Simulation summary

tetragonal Pt3Al [P4/mbm], Co at the Al position, 1-in-8 replacement
functional: DFT-PBEsol
remark: doubtful
cell spin magnetic moment: 3.35 Bohr magnetons

scheelite-type barium tungsten oxide, Bi at the W position, 1-in-4 replacement
functional: DFT (LDA)
cell spin magnetic moment: 1.001 Bohr magnetons
largest on-site spin moment: 0.183 Bohr magnetons

Sr2MnZnO2S2 [Cm], neutral Mn vacancy, cell size N_atoms = 32
functional: DFT-r2SCAN
cell spin magnetic moment: 5 Bohr magnetons
largest on-site spin moment: 3.563 Bohr magnetons

CaGaAlS4 [C2/c], Sn substituting for Ga, 1 in 6
functional: DFT-r2SCAN
cell spin magnetic moment: 1 Bohr magnetons
largest on-site spin moment: 0.185 Bohr magnetons

tetragonal barium titanium oxide [P4mm], neutral O vacancy (next to 2 Ti), cell size N_atoms = 30
functional: DFT (LDA)
remark: doubtful: the moment doesn't fit the electron count, so bands are partly filled on this k-mesh
cell spin magnetic moment: 1.038 Bohr magnetons
largest on-site spin moment: 0.261 Bohr magnetons

Cs3IrF6 [C2/m], neutral Cs vacancy (9-fold site), 30-atom cell
functional: DFT-PBEsol
cell spin magnetic moment: 1 Bohr magnetons

La2CN3Cl [Cmmm], neutral Cl vacancy, cell size N_atoms = 28
functional: DFT-PBEsol
cell spin magnetic moment: 1 Bohr magnetons
largest on-site spin moment: 0.027 Bohr magnetons

Mg5Ni [P-62m], Co at the Ni position, 1-in-6 replacement
functional: LAK
remark: doubtful
cell spin magnetic moment: 2.014 Bohr magnetons

Co2Ga2Sn [P-3m1], neutral Ga vacancy, 30-atom cell
functional: DFT-r2SCAN
remark: doubtful
cell spin magnetic moment: 4.89 Bohr magnetons
largest on-site spin moment: 0.936 Bohr magnetons

NiAgAl2 [P4/mmm], Fe at the Ni position, 1-in-8 replacement
functional: r2SCAN+rVV10
remark: doubtful
cell spin magnetic moment: 1.929 Bohr magnetons

SnPt2O6, neutral Pt vacancy in a sheet, cell size N_atoms = 27
functional: GAM
remark: doubtful: the moment doesn't fit the electron count, so bands are partly filled on this k-mesh
cell spin magnetic moment: 0.674 Bohr magnetons
largest on-site spin moment: 0.121 Bohr magnetons

K2TiFeO6 [P4mm], Pb at the Ti position, 1-in-4 replacement
functional: HISS
cell spin magnetic moment: 10 Bohr magnetons
largest on-site spin moment: 2.920 Bohr magnetons

ScGe2TaO8 [I-4m2], neutral H interstitial, 24-atom cell
functional: r2SCAN+rVV10
cell spin magnetic moment: 1 Bohr magnetons

thortveitite-type scandium digermanate [C2/m], Ti at the Sc position, 1-in-6 replacement
functional: DFT-r2SCAN
cell spin magnetic moment: 1 Bohr magnetons
largest on-site spin moment: 0.699 Bohr magnetons

Ba3CaTe4 [P2/c], neutral Ba vacancy (site 2 of 3), cell size N_atoms = 32
functional: r2SCAN+D4
remark: doubtful: the moment doesn't fit the electron count, so bands are partly filled on this k-mesh
cell spin magnetic moment: 1.518 Bohr magnetons
largest on-site spin moment: 0.176 Bohr magnetons

cubic double perovskite Ba2LuBiO6, neutral Ba vacancy, cell size N_atoms = 30
functional: DFT-HSE06
cell spin magnetic moment: 2 Bohr magnetons

NiVO4 [Imma], Ti at the vanadium position, 1-in-6 replacement
functional: DFT-r2SCAN
remark: doubtful: the moment doesn't fit the electron count, so bands are partly filled on this k-mesh
cell spin magnetic moment: 5.314 Bohr magnetons
largest on-site spin moment: 0.829 Bohr magnetons

MgHfNi2Bi2 [Fdd2], neutral interstitial Hf, cell size N_atoms = 24
functional: DFT-PBEsol
remark: doubtful
cell spin magnetic moment: 0.233 Bohr magnetons
largest on-site spin moment: 0.072 Bohr magnetons

cation-ordered rock-salt trilithium niobate, Al at the Nb position, 1-in-4 replacement
functional: DFT-PBEsol
cell spin magnetic moment: 2 Bohr magnetons
largest on-site spin moment: 0.479 Bohr magnetons

CoCuO3 [R-3], Fe at the Co position, 1-in-8 replacement
functional: HISS
remark: doubtful: the cells may be in different spin or electronic states, so their differences needn't come from the stated change
cell spin magnetic moment: 17 Bohr magnetons

Ba3Cr2S6 [R-3c], N at the S position, 1-in-24 replacement
functional: r2SCAN+rVV10
remark: not the ground state
cell spin magnetic moment: 23 Bohr magnetons
largest on-site spin moment: 3.462 Bohr magnetons

delafossite copper(I) gallium oxide, Mn at the Cu position, Mn doping level: 25%
functional: r2SCAN+rVV10
cell spin magnetic moment: 4.032 Bohr magnetons
largest on-site spin moment: 3.587 Bohr magnetons

RbNaO [P4/nmm], neutral Na vacancy, cell size N_atoms = 24
functional: DD-r2SCANH
cell spin magnetic moment: 1 Bohr magnetons

pseudobrookite-type aluminium titanate, W at the Ti position, 1-in-6 replacement
functional: DFT-PBEsol
cell spin magnetic moment: 2 Bohr magnetons

AgCNS [Pnnm], Sb at the S position, 1-in-16 replacement
functional: AM05
cell spin magnetic moment: 1 Bohr magnetons
largest on-site spin moment: 0.196 Bohr magnetons

Sr3BSbO3 [P63/mmc], Se at the Sb position, 1-in-6 replacement
functional: DFT-PBEsol
remark: doubtful: the moment doesn't fit the electron count, so bands are partly filled on this k-mesh
cell spin magnetic moment: 0.889 Bohr magnetons
largest on-site spin moment: 0.019 Bohr magnetons

CoPdNi14 [Amm2], neutral Ni vacancy (site 4 of 7), cell size N_atoms = 48
functional: DFT-r2SCAN
remark: doubtful
cell spin magnetic moment: 36.99 Bohr magnetons

CaAlSiO4F [C2/c], Ni substituting for Al, 1 in 6
functional: optB88-vdW+U
cell spin magnetic moment: 3 Bohr magnetons
largest on-site spin moment: 2.127 Bohr magnetons

V2Sn2S5Se3 [Pm], Cl at the Se position (site 2 of 3), 1-in-6 replacement
functional: DFT-r2SCAN
cell spin magnetic moment: 4.953 Bohr magnetons
largest on-site spin moment: 1.508 Bohr magnetons

FeCo4Ga3 [P4/mmm], neutral Co-on-Ga antisite defect (8-fold site), cell size N_atoms = 32
functional: DFT-r2SCAN
remark: doubtful
cell spin magnetic moment: 29.86 Bohr magnetons

Ag3PS4 (silver tetrathiophosphate) [Pmn21], Cr at the Ag position (site 1 of 2), 1-in-12 replacement
functional: DFT-PBEsol
cell spin magnetic moment: 5 Bohr magnetons
largest on-site spin moment: 3.581 Bohr magnetons

Ba2AlTaO6 [Fm-3m], neutral Ta-on-Al antisite, 40-atom cell
functional: r2SCANh
remark: doubtful
cell spin magnetic moment: 0.500 Bohr magnetons
largest on-site spin moment: 0.210 Bohr magnetons